DFT results

ωB97M-V//ωB97X-D3(BJ) gives the gas-phase protolysis Rh(CH2CHCHCH2)Cp + HCl → Rh(CH2CHCHCH2)Cl + CpH an Eckart tunneling correction factor for the highest transition state at 100 °C of 1, an Eckart tunneling correction factor for the highest transition state at 200 °C of 1, an Eckart tunneling correction factor for the highest transition state at 300 °C of 1 and an Eckart tunneling correction factor for the highest transition state at 400 °C of 1. ωB97M-V//ωB97X-D3(BJ) gives the protolytic elimination of HCl from ZrCl2I2 + HI to form ZrClI3 in the gas phase an Eckart tunneling correction factor for the highest transition state at 100 °C of 1.2, an Eckart tunneling correction factor for the highest transition state at 200 °C of 1.1, an Eckart tunneling correction factor for the highest transition state at 300 °C of 1.1 and an Eckart tunneling correction factor for the highest transition state at 400 °C of 1.1. ωB97M-V//ωB97X-D3(BJ) predicts that the B(CH3)3 + SiH3N(CH3)2 → B(CH3)2(N(CH3)2) + SiH3CH3 ligand-transfer reaction in the gas phase has an Eckart tunneling correction factor for the highest transition state at 100 °C of 1.1, an Eckart tunneling correction factor for the highest transition state at 200 °C of 1.1, an Eckart tunneling correction factor for the highest transition state at 300 °C of 1 and an Eckart tunneling correction factor for the highest transition state at 400 °C of 1. ωB97M-V//ωB97X-D3(BJ) predicts that the gas-phase oxidative addition Mo(EtCp)2 + Si2H6 → Mo(EtCp)2(SiH3)2 has an Eckart tunneling enhancement factor at 100 °C for the highest TS of the reaction on the triplet surface of 1, an Eckart tunneling enhancement factor at 200 °C for the highest TS of the reaction on the triplet surface of 1, an Eckart tunneling enhancement factor at 300 °C for the highest TS of the reaction on the triplet surface of 1 and an Eckart tunneling enhancement factor at 400 °C for the highest TS of the reaction on the triplet surface of 1. ωB97M-V//ωB97X-D3(BJ) gives the abstraction reaction Si(CH3)4 + CF3 → Si(CH2)(CH3)3 + CHF3 in the gas phase an Eckart tunneling correction factor for the highest transition state at 100 °C of 8.4, an Eckart tunneling correction factor for the highest transition state at 200 °C of 3.7, an Eckart tunneling correction factor for the highest transition state at 300 °C of 2.4 and an Eckart tunneling correction factor for the highest transition state at 400 °C of 1.9. ωB97M-V//ωB97X-D3(BJ) predicts that the abstraction reaction AlH(CH3)2 + O → AlH(CH2)(CH3) + OH in the gas phase has an Eckart tunneling correction factor for the highest transition state at 100 °C of 1, an Eckart tunneling correction factor for the highest transition state at 200 °C of 1, an Eckart tunneling correction factor for the highest transition state at 300 °C of 1 and an Eckart tunneling correction factor for the highest transition state at 400 °C of 1. ωB97M-V//ωB97X-D3(BJ) gives the protolytic elimination of HCl from SiHCl3 + PH3 to form PH2SiHCl2 in the gas phase an Eckart tunneling correction factor for the highest transition state at 100 °C of 1.9, an Eckart tunneling correction factor for the highest transition state at 200 °C of 1.5, an Eckart tunneling correction factor for the highest transition state at 300 °C of 1.3 and an Eckart tunneling correction factor for the highest transition state at 400 °C of 1.2. ωB97M-V//ωB97X-D3(BJ) gives the gas-phase protolysis RuCp2 + CH3SH → Ru(CH3S)Cp + CpH an Eckart tunneling correction factor for the highest transition state at 100 °C of 1, an Eckart tunneling correction factor for the highest transition state at 200 °C of 1, an Eckart tunneling correction factor for the highest transition state at 300 °C of 1 and an Eckart tunneling correction factor for the highest transition state at 400 °C of 1. ωB97M-V//ωB97X-D3(BJ) predicts that the gas-phase reaction Ru(C2H5)Cp(CO)2 + Si(OH)(OSiH3)3 → Ru(C2H5)(OH)(CO)2 + Si(OSiH3)3(cyclo[CHCHCHCHCH]) (second reactant: a molecular model of a lone silanol; surface modeled: silica) (remark: another of the model's groups binds in the highest saddle, which may lie too low) has an Eckart tunneling correction factor for the highest transition state at 100 °C of 1, an Eckart tunneling correction factor for the highest transition state at 200 °C of 1, an Eckart tunneling correction factor for the highest transition state at 300 °C of 1 and an Eckart tunneling correction factor for the highest transition state at 400 °C of 1. ωB97M-V//ωB97X-D3(BJ) predicts that the gas-phase ligand exchange BBr3 + BCl3 → BBr2Cl + BBrCl2 has an Eckart tunneling correction factor for the highest transition state at 100 °C of 1, an Eckart tunneling correction factor for the highest transition state at 200 °C of 1, an Eckart tunneling correction factor for the highest transition state at 300 °C of 1 and an Eckart tunneling correction factor for the highest transition state at 400 °C of 1. ωB97M-V//ωB97X-D3(BJ) gives the gas-phase protolysis ScCp2Cl + HCl → ScCpCl2 + CpH an Eckart tunneling correction factor for the highest transition state at 100 °C of 2, an Eckart tunneling correction factor for the highest transition state at 200 °C of 1.6, an Eckart tunneling correction factor for the highest transition state at 300 °C of 1.4 and an Eckart tunneling correction factor for the highest transition state at 400 °C of 1.3. ωB97M-V//ωB97X-D3(BJ) gives the protolytic elimination of H2 from GeH3I + HI to form GeH2I2 in the gas phase an Eckart tunneling correction factor for the highest transition state at 100 °C of 1.5, an Eckart tunneling correction factor for the highest transition state at 200 °C of 1.3, an Eckart tunneling correction factor for the highest transition state at 300 °C of 1.2 and an Eckart tunneling correction factor for the highest transition state at 400 °C of 1.1.